formula & case & functional & remark & energy of mixing from TiVO4 and HfVO4 as such sheets [meV/atom] \\
\hline
HfO₈TiV₂ & free-standing 2D crystal & MACE-MPA-0 (machine-learned potential) & doubtful: the cell and its end members may not have kept one structure & 6.480 \\